Simulation summary

Compound, Symmetry, Case, Theory, Remark, Result
"bare, unpassivated (001) surface of the C54 polymorph of TiSi2", -, "N atom (in C2H6N; bonded to 2 C, and to Ti of the surface) of reacted ZrCp(NMe2)3 (split into C9H17N2Zr (on Si and Ti) and C2H6N (on Ti)), surface coverage 0.64 nm⁻²", r2SCAN ΔSCF on r2SCAN+rVV10 geometries, "not checked against measurements; the thin slab distorts; the surface is metastable, as it has a lower form; other products may be lower", "core-level N 1s binding-energy shift (relative to N bonded to 2 C and Zr in gaseous ZrCp(NMe2)3, a mean over 3 such atoms, after adding the adsorbate-free surface's work function) -1.20 eV; initial-state part of the N 1s shift (relative to N bonded to 2 C and Zr in gaseous ZrCp(NMe2)3, a mean over 3 such atoms, after adding the adsorbate-free surface's work function) 1.19 eV; final-state (screening) part of the N 1s shift (relative to N bonded to 2 C and Zr in gaseous ZrCp(NMe2)3, a mean over 3 such atoms, after adding the adsorbate-free surface's work function) -2.39 eV"
"hydroxylated m-HfO2(-111) with 2.3 terminal OH, 2.3 bridging OH and 2.3 H2O per nm²", -, "N atom (in C9H17N2Zr; bonded to 2 C and Zr; N-C 1.44 Å, N-Zr 2.08 Å) of the adsorbed product of the step O-H* + ZrCp(NMe2)3 → O-Zr(C5H5)(NMe2)2* + HNMe2, surface coverage 0.76 nm⁻²", HSE06 ΔSCF on r2SCAN+rVV10 geometries, not checked against measurements; the product may have lower forms, "nitrogen 1s core-level binding-energy shift relative to gas-phase CpZr(NMe2)3 N bonded to 2 C and Zr, averaged over 3 atoms -0.52 eV"
clean (0001) surface of β-Si3N4, -, "N atom (bonded to C and W) of intact adsorbed W(NtBu)2(NMe2)2, surface coverage 0.67 nm⁻²", HSE06 ΔSCF on r2SCAN+rVV10 geometries, "not checked against measurements; the surface is metastable, as it has a lower form; partly dissociated, with a bond stretched by over 18%; less sure, as electrons probably drifted into a level that the hole pulls down", core-level N 1s binding-energy shift (relative to N bonded to C and W in gaseous W(NtBu)2(NMe2)2) 1.29 eV
"silanol-terminated SiO2 (α-cristobalite, (101) face) with 4.9 single ≡Si–OH sites per nm²", -, "N atom (in a molecule with no bond to the surface; bonded to 2 H and C; accepting an H bond from O, donating an H bond to O) of intact adsorbed MeNH2, surface coverage 0.61 nm⁻²", r2SCAN ΔSCF on r2SCAN+rVV10 geometries, not checked against measurements, core-level N 1s binding-energy shift (relative to N bonded to 2 H and C in gaseous MeNH2) 0.47 eV; initial-state part of the N 1s shift (relative to N bonded to 2 H and C in gaseous MeNH2) 1.54 eV; final-state (screening) part of the N 1s shift (relative to N bonded to 2 H and C in gaseous MeNH2) -1.07 eV
hydroxylated hexagonal La2O3(0001) with a surface OH concentration of 10.0 × 10¹⁴ cm⁻², -, "N atom (in C9H17N2Zr; bonded to 2 C and Zr; accepting an H bond from O; one of 2 alike) of the adsorbed product of the step O-H* + ZrCp(NMe2)3 → O-Zr(C5H5)(NMe2)2* + HNMe2, surface coverage 0.83 nm⁻²", r2SCAN ΔSCF on r2SCAN+rVV10 geometries, "not checked against measurements; one of several forms of this termination; the surface is metastable, as it has a lower form; the product may have lower forms; a little less sure, as it converged slowly", "nitrogen 1s core-level binding-energy shift relative to gas-phase CpZr(NMe2)3 N bonded to 2 C and Zr, averaged over 3 atoms -1.71 eV; final-state (screening) part of the N 1s shift (relative to N bonded to 2 C and Zr in gaseous ZrCp(NMe2)3, a mean over 3 such atoms) -0.81 eV"
Si3N4/GaN (polar faces), -, N atom (bonded to 2 Si at 1.72 to 1.77 Å and 1 Ga at 1.97 Å; 0.0 Å from the defect's centre; 1.3 Å into the amorphous Si3N4 from the interface at the Ga face (0001) of GaN) at an N dangling bond (backed by two Si and one Ga) (charge -1; 1.3 Å into the amorphous Si3N4 from the interface at the Ga face (0001) of GaN) in a stack, HSE06 ΔSCF, atoms' shifts narrowly missed their lab check; one small model of the interface; includes this model's interface dipole, ΔBE(N 1s) vs. the interior average of defect-free GaN -0.71 eV
clean (110)-oriented InP surface, -, "N atom (bonded to 2 C and Hf; one of 2 alike) of intact adsorbed HfCp(NMe2)3, surface coverage 0.68 nm⁻²", r2SCAN ΔSCF on r2SCAN+rVV10 geometries, not checked against measurements, "N 1s core-level shift (CLS) vs. N bonded to 2 C and Hf in gas-phase CpHf(NMe2)3, averaged over 3 such atoms 0.44 eV; initial-state part of the N 1s shift relative to N bonded to 2 C and Hf in gaseous HfCp(NMe2)3, a mean over 3 such atoms 1.46 eV; final-state (screening) part of the N 1s shift relative to N bonded to 2 C and Hf in gaseous HfCp(NMe2)3, a mean over 3 such atoms -1.02 eV"
clean Ge(100)-p(2×2) surface with asymmetric dimers, -, "N atom (in C2H6N; bonded to 2 C, and to Ge of the surface) of the adsorbed product of the step Hf(NMe2)3* → Hf(NMe2)2* + NMe2* (earlier: Hf(NMe2)4 dissociates at its bond to NMe2), surface coverage 0.78 nm⁻²", HSE06 ΔSCF on r2SCAN+rVV10 geometries, not checked against measurements; the product may have lower forms, N 1s CLS vs. the N site with one Hf and 2 C as bonded neighbours in gas-phase TDMAHf -0.31 eV
pseudomorphic Al0.25Ga0.75N on GaN(0001), -, N atom (bonded to 4 Ga at 1.91 to 1.97 Å; 2.4 Å from the defect's centre; 0.9 Å into the Al0.25Ga0.75N from the interface at the Ga face (0001) of GaN) at interstitial H (charge -1; 2.3 Å into the Al0.25Ga0.75N from the interface at the Ga face (0001) of GaN) in a stack, HSE06 ΔSCF, atoms' shifts narrowly missed their lab check; one small model of the interface; the alloy is an ordered stand-in, "EB(N 1s, with defect) − EB(N 1s, same atom without defect) -0.75 eV"
hexagonal BN, -, "complex of B on the N site and a Mg-for-B substitution, at the measured lattice, charge +1, atom: N with 3 B at 1.47 to 1.48 Å and 1 Mg at 2.26 Å, 2.3 Å from the defect", PBEsol ΔSCF on r2SCAN geometries, such values missed their lab check, N 1s BE shift vs. pristine crystal 1.56 eV
bare Cu(111), -, "N atom (bonded to 2 C and Si) of intact adsorbed SiH2(NMe2)2, coverage 1.14 per nm²", RPBE ΔSCF on r2SCAN+rVV10 geometries, not checked against measurements; the hole is probably overscreened in this small cell, "core-level N 1s binding-energy shift (relative to N bonded to 2 C and Si in gaseous SiH2(NMe2)2, after adding the adsorbate-free surface's work function) -0.64 eV"
bare monoclinic ZrO2(-111), -, "N atom (bonded to N and O) of intact adsorbed N2O, coverage 0.75 per nm²", HSE06 ΔSCF on r2SCAN+rVV10 geometries, "not checked against measurements; less sure, as electrons probably drifted into a level that the hole pulls down", core-level N 1s binding-energy shift (relative to N bonded to N and O in gaseous N2O) -1.23 eV
Si4O5N2-covered Si(001), -, N atom (bonded to 3 Si at 1.70 to 1.74 Å; 2.4 Å from the defect's centre; 2.1 Å into the amorphous Si4O5N2 from the interface) at a Si dangling bond (backed by two N and one O) with added Cl (charge 0; 2.3 Å into the amorphous Si4O5N2 from the interface) in a stack, HSE06 ΔSCF, atoms' shifts narrowly missed their lab check; one small model of the interface, "EB(N 1s, with defect) − EB(N 1s, same atom without defect) 0.16 eV"
Al2O3 on (0001)-oriented Al0.25Ga0.75N, -, N atom (bonded to 2 Al at 1.92 to 1.99 Å and 2 Ga at 1.94 to 1.96 Å; 3.2 Å from the defect's centre; 0.8 Å into the Al0.25Ga0.75N from the interface at the N face (000-1) of Al0.25Ga0.75N) at an N dangling bond (backed by three Ga) with O in place of the N (charge 0; 1.2 Å into the Al0.25Ga0.75N from the interface at the N face (000-1) of Al0.25Ga0.75N) in a stack, r2SCAN ΔSCF on HSE06 geometries, atoms' shifts narrowly missed their lab check; one small model of the interface; the glass has partly ordered, ΔBE(N 1s) vs. the interior average of defect-free Al0.25Ga0.75N 0.05 eV
"hydroxylated β-Ga2O3(010), with 5.8 terminal OH and 5.8 bridging OH per nm²", -, "N atom (in C11H25HfN3; bonded to 2 C and Hf) of reacted HfCp(NMe2)3 (turned into C11H25HfN3 (with H2 from the slab, on O)), coverage 0.73 per nm²", HSE06 ΔSCF on r2SCAN+rVV10 geometries, not checked against measurements; other products may be lower, "N 1s core-level shift (CLS) vs. N bonded to 2 C and Hf in gas-phase CpHf(NMe2)3, averaged over 3 such atoms 0.25 eV"
adsorbate-free Al(111), -, "N atom (in C2H6N; bonded to 2 C, and to Al of the surface) of reacted Sn(NMe2)4 (split into C6H18N3Sn (on Al) and C2H6N (on Al)), surface coverage 0.91 nm⁻²", r2SCAN ΔSCF on r2SCAN+rVV10 geometries, not checked against measurements; other products may be lower, "work-function-corrected N 1s binding energy shift (adsorbate-free surface Φ added) from N bonded to 2 C and Sn in tetrakis(dimethylamido)tin(IV) vapour -1.79 eV; N 1s initial-state CLS (vs. N bonded to 2 C and Sn in gas-phase TDMASn, adsorbate-free surface work function added) 0.14 eV; final-state (screening) part of the N 1s shift (relative to N bonded to 2 C and Sn in gaseous Sn(NMe2)4, after adding the adsorbate-free surface's work function) -1.93 eV"
"bare Si0.5Ge0.5(100), with buckled dimers (p(2×2))", -, "N atom (in N2, which has no bond to the surface; bonded to N; one of 2 alike) of reacted N2O (split into N2 (with no bond to the surface) and O (on Si)), coverage 0.82 per nm²", r2SCAN ΔSCF on r2SCAN+rVV10 geometries, "not checked against measurements; one random arrangement of the alloy; other products may be lower; less sure, as electrons probably drifted into a level that the hole pulls down; a charge-transfer final state, so the main line may lie higher", N 1s core-level shift with respect to N bound to another N in gaseous N2O -2.60 eV; final-state part of ΔBE(N 1s) vs. N bonded to N in N2O(g) -2.87 eV
Si3N4 on the polar faces of Al0.25Ga0.75N, -, N atom (bonded to 2 Al at 1.90 to 1.96 Å and 2 Ga at 1.92 to 1.95 Å; 2.3 Å from the defect's centre; 5.9 Å into the Al0.25Ga0.75N from the interface at the N face (000-1) of Al0.25Ga0.75N) at interstitial H (charge -1; 4.6 Å into the Al0.25Ga0.75N from the interface at the N face (000-1) of Al0.25Ga0.75N) in a stack, PBEsol ΔSCF on HSE06 geometries, atoms' shifts narrowly missed their lab check; one small model of the interface, "ΔBE(N 1s) vs. the interior average of defect-free Al0.25Ga0.75N -0.65 eV; N 1s initial-state shift with respect to the average binding energy in the interior of the Al0.25Ga0.75N without the defect -0.73 eV; screening contribution to the N 1s core-level shift, referenced to the average inside the Al0.25Ga0.75N without the defect 0.08 eV"
adsorbate-free W(110), -, "N atom (bonded to 3 H, and to W of the surface) of intact adsorbed NH3, surface coverage 0.88 nm⁻²", RPBE ΔSCF on r2SCAN+rVV10 geometries, not checked against measurements, EB(N 1s) + Φ(adsorbate-free surface) − EB(N 1s of N bonded to 3 H in gas-phase NH3) -0.66 eV
hydroxylated α-Al2O3(0001) slab carrying 15.3 bridging OH groups per square nanometer of surface, -, "N atom (in a molecule with no bond to the surface; bonded to 2 C and Si; accepting an H bond from O; one of 3 alike) of intact adsorbed SiH(NMe2)3, surface coverage 0.73 nm⁻²", HSE06 ΔSCF on r2SCAN+rVV10 geometries, not checked against measurements, N 1s BE shift relative to N coordinated to 2 C and one Si in tris(dimethylamino)silane (TDMAS) vapor -0.99 eV
SiO2-on-Si3N4 structure, -, N atom (bonded to 1 B at 1.50 Å and 2 Si at 1.75 to 1.78 Å; bonded to the added B; 5.2 Å into the amorphous Si3N4 from the interface) at a Si dangling bond (backed by three N) with B in place of the Si (charge 0; 6.6 Å into the amorphous Si3N4 from the interface) in a stack, HSE06 ΔSCF, atoms' shifts narrowly missed their lab check; one small model of the interface, "EB(N 1s, with defect) − EB(N 1s, same atom without defect) 0.04 eV"
"Si(100)-(2×1), with one OH and one H on each dimer, and every OH on the same side of the row", -, "N atom (bonded to 2 C and Ta; N-C 1.45 Å, N-Ta 2.06 Å; one of 4 alike) of intact adsorbed Ta(NMe2)5, coverage 0.85 per nm²", PBEsol ΔSCF on r2SCAN+rVV10 geometries, "not checked against measurements; the surface is metastable, as it has a lower form", "shift of the N 1s binding energy relative to N bonded to 2 C and Ta in gaseous Ta(NMe2)5, mean over 5 alike atoms -0.94 eV"
alpha-GaN, -, "complex of an In-for-Ga substitution and an interstitial F atom, charge -1, atom: N with 3 Ga at 1.87 to 1.99 Å, 1 In at 2.13 Å and 1 F at 2.33 Å, 2.1 Å from the defect", PBEsol ΔSCF on r2SCAN geometries, such values missed their lab check, N 1s BE shift vs. pristine crystal -0.91 eV
wurtzite AlN, P63mc, "Ge on Al's site next to Y on Al's site, charge +1, atom: N with 1 Ge at 1.84 Å, 2 Al at 1.88 to 1.90 Å and 1 Y at 2.19 Å, 1.8 Å from the defect", r2SCAN ΔSCF, such values missed their lab check, N 1s BE shift vs. pristine crystal 0.67 eV; N 1s initial-state CLS vs. defect-free bulk 0.88 eV; final-state relaxation contribution to the N 1s BE shift from the perfect-lattice value -0.21 eV
Si2N2O-covered Si(001), -, N atom (bonded to 2 Si at 1.66 to 1.69 Å with an angle of 138°; 3.5 Å from the defect's centre; 0.3 Å into the Si from the interface) at an N vacancy (charge -1; 3.2 Å into the amorphous Si2N2O from the interface) in a stack, HSE06 ΔSCF, atoms' shifts narrowly missed their lab check; one small model of the interface; includes this model's interface dipole, "N 1s BE shift (reference: mean peak position inside the amorphous Si2N2O, defect absent) -2.57 eV"
gaseous pyrrolidine, -, "N atom (bonded to H and 2 C), isolated, in vacuum", all-electron r2SCAN ΔSCF on r2SCAN+rVV10 geometries, -, "N 1s XPS peak shift in binding energy, referenced to N with 3 bonded H neighbours in NH3 vapour -0.97 eV"
SiO2/4H-SiC(11-20) structure after nitridation, -, N atom (bonded to 3 Si at 1.75 to 1.77 Å; 5.9 Å from the defect's centre; 0.9 Å into the 4H-SiC from the interface) at interstitial H (charge -1; 3.5 Å into the amorphous SiO2 from the interface) in a stack, PBEsol ΔSCF on HSE06 geometries, atoms' shifts narrowly missed their lab check; one small model of the interface, "EB(N 1s, with defect) − EB(N 1s, same atom without defect) -0.30 eV; N 1s core-level shift in the initial-state approximation, with respect to the same atom in the absence of the defect -0.30 eV; contribution of final-state screening to the nitrogen 1s XPS shift compared with the same atom without the defect 0.00 eV"
adsorbate-free Ir(111), -, "N atom (in C2CoNO3; bonded to O and Co, and to Ir of the surface) of reacted Co(CO)3(NO) (split into C2CoNO3 (on Ir) and CO (on Ir)), surface coverage 0.98 nm⁻²", r2SCAN ΔSCF on r2SCAN+rVV10 geometries, not checked against measurements; other products may be lower, "N 1s BE shift (adsorbate-free surface WF added, ref. N bound to O and Co in Co(CO)3(NO) gas) -2.71 eV; initial-state part of the N 1s shift (relative to N bonded to O and Co in gaseous Co(CO)3(NO), after adding the adsorbate-free surface's work function) 0.44 eV; final-state (screening) part of the N 1s shift (relative to N bonded to O and Co in gaseous Co(CO)3(NO), after adding the adsorbate-free surface's work function) -3.15 eV"